α-cristobalite SiO2(101) at a surface fluorine coverage of 4.9 nm⁻², surface Si atom (bonded to F and 3 O; 1.9 Å below the surface's top heavy atom; one of 4 alike); r2SCAN+rVV10; silicon–fluorine bond length 1.57 Å; silicon–oxygen bond length 1.61 Å